First-principles data

crystal  symmetry  method  remark  relative energy vs. I4̄m2 ordering [meV per atom]
In₃PAs₂  C222, no. 21  r²SCAN  -  -0.414
In₂AlSb₃  C222₁, no. 20  PET-OMat-S (machine-learned potential)  -  -4.413
In₃Sb₂As  C222, no. 21  LDA  -  -1.632
In3P2Sb  C222  GGA-PBE  doubtful: it includes the strain energy of another functional's geometry  -0.160
Ga₃PSb₂  C222, no. 21  MACE-MPA-0 (machine-learned potential)  -  -11.43
Al₃PAs₂  C222, no. 21  PBE+D4  doubtful: it includes the strain energy of another functional's geometry  -0.677
PbSi2Ge3  C2221  PW91  doubtful: it includes the strain energy of another functional's geometry  -17.94
Cd₂HgTe₃  C222₁, no. 20  GGA-PBE  -  0.463